Calculated properties

With r2SCAN, we obtain for AgSnO(PO4) (space group C2/c) (at 600 K) a frequency below which heat is carried (50%) of 93 cm-1 and a frequency below which heat is carried (90%) of 476 cm-1.